Calculated properties

Crystal & System & Method & Remark & Result \\
\hline
bare Ru(0001) & C atom (bonded to 3 H and C; one of 2 alike) of intact adsorbed iPrOH, coverage 0.99 per nm² & r²SCAN ΔSCF on r²SCAN+rVV10 geometries & not checked against measurements & core-level C 1s binding-energy shift (relative to C bonded to 3 H and C in gaseous iPrOH, a mean over 2 such atoms, after adding the adsorbate-free surface's work function) -0.95 eV; initial-state part of the C 1s shift (relative to C bonded to 3 H and C in gaseous iPrOH, a mean over 2 such atoms, after adding the adsorbate-free surface's work function) 1.32 eV; final-state (screening) part of the C 1s shift (relative to C bonded to 3 H and C in gaseous iPrOH, a mean over 2 such atoms, after adding the adsorbate-free surface's work function) -2.27 eV \\
hydroxylated monoclinic ZrO2(-111), with 4.5 bridging OH per nm² & C atom (bonded to 2 F and C) of intact adsorbed hexafluorobutadiene, coverage 0.75 per nm² & PBEsol ΔSCF on r²SCAN+rVV10 geometries & not checked against measurements & BE(C 1s) − BE(C 1s, C bonded to 2 F and C in C4F6 gas) -1.91 eV \\